Simulation summary

With HSE, we obtain for a near-interface interstitial H atom in the Al2SiO5-on-GaN(0001) stack (5.0 Å into a-Al2SiO5 from interface 1, Ga-face GaN(0001)/a-Al2SiO5, bonded to 1 O for q = +1, to 1 Si for q = -1, E_F = VBM of GaN, relative to H2 molecules) (remark: one site in one model; the H stays a proton, with its electrons on the stack's own atoms; not checked against measurements) a formation energy of the defect with charge q = 0 of 2.11 eV.
Calculations on an O atom (bonded to 3 Ga; 2.49 Å from the defect) at an O vacancy holding one H (charge +1; as H on metal; the missing O was bonded to 3 Ga; nearest metals Ga at 1.6 Å, Ga at 2.0 Å, Ga at 3.0 Å, Ga at 3.1 Å and Zn at 3.3 Å) in amorphous Ga-Zn oxide (Ga:Zn = 5:1) with r²SCAN (remark: such values missed their lab check; a learned potential made the glass; includes a lasting rearrangement of the glass) yield a ¹⁷O quadrupole coupling constant (C_Q) of 5.46 MHz and an EFG asymmetry parameter η of 0.55.
With rev-vdW-DF2, we obtain for CH2CCH2* on CH3C-precovered Ir(111), 6.2 CH3C nm⁻² (in-plane cell area 1.61 nm²) (remark: this method missed its lab check on clean surfaces; the clean surface's cell may differ in width) an adsorption energy difference from the bare surface (positive if weaker) of 0.89 eV.
With PBEsol ΔSCF on r2SCAN+rVV10 geometries, we obtain for a C atom (bonded to 3 H and C) of intact adsorbed acetic acid on hydroxylated α-Al2O3(0001), with 5.1 terminal OH and 5.1 bridging OH per nm² (coverage 0.73 per nm²) (remark: not checked against measurements; a bond of the surface opens) a C 1s core-level shift (CLS) from the line of C with bonds to 3 H and to C in gas-phase AcOH of 0.00 eV.
With RPBE, we obtain for the Al3Sc(111)/O-terminated α-quartz SiO2(0001) coincidence interface with Ru substituted on Al sites (areal solute density 1/0.87 nm⁻², commensurate 3:4 surface cells, θ = 30°, ε(SiO2) = 1.7%, 1.7%) (remark: the same calculation in r2SCAN missed its lab check; an idealized interface, with no sites tried inside the SiO2; the partner has distorted; a lower structure may exist; the conductor would break within itself first; the fracture surfaces are metastable; the bare oxygen-rich face may have a lower form) a Δ(2γ_int) per solute atom in the Rice-Wang model, solute on the Al3Sc fracture surface (negative = embrittling) of 0.57 eV.
Calculations on an O atom (bonded to 4 In; 2.50 Å from the defect) at an O vacancy with one H 2.6 Å away (charge -1; as H on metal; the missing O was bonded to 3 In; the metals nearest to the vacant site are In at 1.7 Å, In at 1.8 Å, In at 2.3 Å, In at 3.1 Å and Ga at 3.4 Å) in amorphous In-Ga-Zn oxide (In:Ga:Zn = 2:1:1) with HSE06 on r2SCAN geometries (remark: such values missed their lab check; a learned potential made the glass; it may ionize in a larger cell; metals trap two of the electrons, and in HSE06 such forms are almost never as stable as charge +1) yield a ¹⁷O quadrupole coupling constant (C_Q) of 3.20 MHz.
With HSE06 ΔSCF on r2SCAN geometries, we obtain for an O atom (neighbours Ga at 1.85 Å (which has 5 O), In at 2.05 Å (5 O), In at 2.12 Å (5 O); 2.39 Å from the defect) at an O vacancy (charge +2; the missing O was bonded to 3 In and 1 Ga; nearest metals In at 2.2 Å, Ga at 2.2 Å, In at 2.3 Å, In at 2.5 Å and In at 3.3 Å) in amorphous ternary oxide containing indium and gallium in a mole ratio of 3 to 1 (remark: not checked against measurements; a learned potential made the glass; the structure isn't a minimum in HSE06; without the cell's charged background, about 0.2 eV higher per unit of positive charge) a XPS chemical shift ΔE_b of the O 1s level relative to its mean in the defect-free film of 0.49 eV.
Calculations on a single Al adatom at a close-packed step of Au(100) with GGA-PBEsol yield an adsorption energy difference between the foot of the step and the terrace (step minus terrace, negative if the step is favored) of -0.092 eV.
With r2SCAN+rVV10, we obtain for a wurtzite AlN(0001) capacitor with short-circuited W(110) electrodes (8 cation planes thick, bcc W strained to fit the film, abrupt single-domain model, polarized from bottom to top, with one N vacancy in the layer of cation plane 6 from the bottom, one per 42 Å², neutral cell, planes counted from the interface that the polarization points away from) (remark: not checked against measurements) a band shift due to the defect at cation plane 7, relative to E_F of -0.92 eV and a band shift due to the defect at cation plane 8, relative to E_F of -0.25 eV.
With r2SCAN+rVV10//rev-vdW-DF2, we obtain for the reaction CoH(PF3)4(g) + 2 SiH2Cl2(g) → CoSi2(s) + 4 PF3(g) + 1/2 H2(g) + 4 HCl(g) (remark: this method missed its lab check, putting depositions too far uphill) a ZPE-uncorrected reaction energy (electronic energies only) of 4.55 eV, a free energy of reaction, ΔG_r, at 200 °C and a partial pressure of 1 bar for each gas of 0.49 eV, a free energy of reaction, ΔG_r, at 300 °C and a partial pressure of 1 bar for each gas of -0.29 eV and a free energy of reaction, ΔG_r, at 400 °C and a partial pressure of 1 bar for each gas of -1.05 eV.
Calculations on an ordered monolayer of the sulfonic acid C4H10O3S (R-SO3H → RSO3* + ½ H2, R = butyl) on bare Ag(111) with optB88-vdW on rev-vdW-DF2 geometries (remark: this kind of calculation missed its lab check) yield a packing density with the lowest energy per molecule among 3.47, 3.97 and 4.63 of 3.97 molecules/nm².
Calculations on F on O's site next to La on Hf's site in HfO2 (Pca21) (charge -1, spin 1/2, on the O site with 3 Hf at a mean 2.10 Å, about C1 symmetry, nucleus: F with 2 Hf at 2.15 to 2.17 Å and 1 La at 2.47 Å, part of the defect, 2.15 Å from the atom with the most spin) with HSE (remark: this charge is never the stable one; the electron may be partly the host's own; in a test radical the isotropic part was over 25% off the all-electron value) yield a ¹⁹F isotropic hfc constant of -2.80 MHz and a ¹⁹F dipolar hyperfine coupling T (A∥ = A_iso + 2T) of 3.73 MHz.
With RPBE ΔSCF on r2SCAN+rVV10 geometries, we obtain for a Cl atom (in a molecule with no bond to the surface; bonded to Si; one of 3 alike) of intact adsorbed Si(nPr)Cl3 on bare Cu(111) (coverage 1.14 per nm²) (remark: not checked against measurements; at best metastable, as a reacted form is lower) a core-level Cl 2p3/2 binding-energy shift (relative to Cl bonded to Si in gaseous Si(nPr)Cl3, after adding the adsorbate-free surface's work function) of -1.21 eV.
Calculations on the gas-phase oxidative addition W(CO)5 + HBr → WHBr(CO)5 with PBE0-D3(BJ)//ωB97X-D3(BJ) (remark: the same calculation in ωB97M-V missed its lab check on activation energies; part of the path wasn't followed, so the barrier may be higher) yield an enthalpy of the singlet transition state for step 2 of 2 relative to the separated reactants at 298 K of -57.9 kJ mol⁻¹.
Calculations on a Zn atom (bonded to 4 O; to 5 O without the defect; 3.76 Å from the defect) at interstitial H (charge -1; as H on metal; nearest metals Ga at 1.5 Å, Zn at 2.1 Å, Ga at 2.7 Å, Zn at 2.9 Å and Ga at 3.1 Å) in amorphous ternary oxide containing gallium and zinc in a mole ratio of 1 to 1 with LAK on r2SCAN geometries (remark: such values missed their lab check; a learned potential made the glass; usually not the lowest form at this charge; includes a lasting rearrangement of the glass) yield a ⁶⁷Zn quadrupole coupling C_Q (eQV_zz/h) of 44.2 MHz.
With binary-encounter-Bethe (BEB) theory on G0W0 levels//ωB97X-D3(BJ), we obtain for gaseous InCl3(CO) (name: carbonyltrichloroindium) (remark: not checked against measurements) a total electron-impact ionization cross section at 100 eV of 16.1 Å², a total electron-impact ionization cross section at 200 eV of 13.0 Å², a total electron-impact ionization cross section at 500 eV of 7.79 Å² and a total electron-impact ionization cross section at 1000 eV of 4.78 Å².
Calculations on the reaction H2* → 2 H* on Ru(10-15) precovered with 1.2 cymene per nm² (1.69 nm² cell, cymene: p-cymene) with harmonic transition-state theory on RPBE//rev-vdW-DF2 yield a log10 of the reverse reaction rate per site in s⁻¹ at unit coverages and 300 °C of 4.5 and a base-10 logarithm of the reaction probability per incident gas molecule at 300 °C, if not blocked by the layer of 0.0.
With LC-ωPBE-D3(BJ)/SMD//B3LYP-D4, we obtain for the aqueous cleavage of the Si-O bond of Si(OSiH3)F2-OSiH3 (a cluster model of SiO2) by HF2⁻ (2 further explicit waters, etchant at 1 mol/L, associative path) (remark: this method missed its lab check) a ΔG‡ of TS4 (Si–O bond scission) measured from the separated reactants at 25 °C of 15.9 kJ mol⁻¹ and a ΔG_PC relative to isolated reactants (T = 25 °C) of -1.3 kJ mol⁻¹.
With PBEsol (partly with r2SCAN force constants) + T-matrix, we obtain for Rh on Si's site in zinc-blende GeSi (F-43m) (ordered model, neutral, 1 unpaired electron) (remark: not checked against measurements; leaves out scattering by the defect's spin or reorientation; rough, as its electronic state depends on the k-points; the real, disordered material conducts heat much less well) a ν_res, lowest resonant scattering frequency of phonons, sharp or broad, from phase shifts of 1.4 THz.
With ωB97M-V//ωB97X-D3(BJ), we obtain for the gas-phase insertion TaH3Cp2 + SiCl2 → TaH2(SiHCl2)Cp2 (remark: this method missed its lab check on activation energies) a ΔH‡ (298 K, singlet path, vs. separated reactants) of -47.4 kJ mol⁻¹.
With optB88-vdW//rev-vdW-DF2, we obtain for the reaction Ni(CH2CHCH2)(Cp)* → Ni(CH2CHCH)(Cp)* + H* on Ni/Si-terminated NiSi(111) precovered with 1.9 (Cp) per nm² (in-plane cell area 1.54 nm²) (remark: the same calculation in rev-vdW-DF2 missed its lab check on clean surfaces' barriers; the clean surface was searched harder than the layer; the clean surface's cell may differ in width) a ΔE_a,app (covered − clean), with gas-phase reference states of -0.65 eV.
Calculations on a shorted capacitor of polar (Pca21) ZrO2 (001) between CoAl(110) electrodes (8 cation planes thick, CsCl-type CoAl strained to fit the film, abrupt single-domain model, polarization counted from cubic fluorite) with PBEsol with a finer k-mesh on r2SCAN+rVV10 geometries (remark: the same calculation in r2SCAN+rVV10 missed its lab check; the electrode is strained by up to 6.5%; sensitive to spin; includes any change in the interface's bonding) yield a change in electron Schottky barrier height on polarization reversal (P away from minus toward the electrode) of -1.06 eV.
With r²SCAN, we obtain for an O atom (bonded to 1 In, 1 Ga and 1 Zn; 3.43 Å from the defect) at an O vacancy holding one H (charge -1; as H on metal; the missing O was bonded to 2 In and 1 Ga; nearest metals Zn at 1.6 Å, Ga at 1.7 Å, In at 2.3 Å, In at 2.5 Å and In at 3.7 Å) in amorphous mixed oxide of indium, gallium and zinc in the atomic proportions 1:2:1 (remark: not checked against measurements; a learned potential made the glass; metals trap two of the electrons, and in HSE06 such forms are almost never as stable as charge +1; without the cell's charged background, about 0.2 eV higher per unit of positive charge; with the core hole its sign may differ) an O 1s binding energy shift in the initial-state approximation, relative to the O mean in the pristine film of -0.47 eV and an initial-state contribution to the O 1s binding energy shift, referenced to the same atom with no defect present of -0.32 eV.
With LC-ωPBE-D3(BJ)/SMD//B3LYP-D4, we obtain for the aqueous reaction H2O2 + H12OSi6 (SMILES O[SiH]1[SiH2][SiH2][SiH2][SiH2][SiH2]1) → H2O + H12O2Si6 (SMILES O[SiH]1O[SiH2][SiH2][SiH2][SiH2][SiH2]1) (in pure water, 1 M undissociated molecules, continuum solvation only) (remark: checked against only a few measurements) a Gibbs free energy of reaction at 25 °C of -503.4 kJ mol⁻¹.